| compound | symmetry | experiment | theory | remark | formation energy [eV atom⁻¹] |
|---|---|---|---|---|---|
| platinum digermanide (PtGe2) | #191 | - | PET-OMat-S (machine-learned potential) | - | 0.19 |
| anatase-type zirconium dioxide | - | ZrO2 (baddeleyite, P21/c): formation enthalpy -1100.6 kJ/mol | r2SCAN | - | -3.76 |
| Sn2LiAg3H4 | C2 | - | PBEsol | - | 0.22 |
| B3AlN2As2 | P3m1 | - | MACE-MPA-0 (machine-learned potential) | - | -0.21 |
| ordered RuCl1.5I1.5 | #38 | - | PBE | doubtful: it includes the strain energy of another functional's geometry | -0.38 |
| scandium aluminate (ScAlO3) | #140 | - | PBE | doubtful: it includes the strain energy of another functional's geometry | -3.04 |
| chromium molybdenum nitride CrMoN2 | #166 | - | SevenNet-0 (machine-learned potential) | not the ground state | -0.44 |
| CuGeO2 | #129 | - | rVV10 | - | -0.88 |
| copper gallium oxide (CuGaO2) | #160 | - | SevenNet-0 (machine-learned potential) | - | -1.09 |
| Fe-Ni compound Fe3Ni2 | #12 | - | SevenNet-0 (machine-learned potential) | - | -0.01 |
| SiGe2 | #58 | - | r2SCAN | doubtful: it includes the strain energy of another functional's geometry | 0.41 |
| K2PbSnO3 | C2 | - | PBE+D3(BJ) | doubtful: it includes the strain energy of another functional's geometry | -1.40 |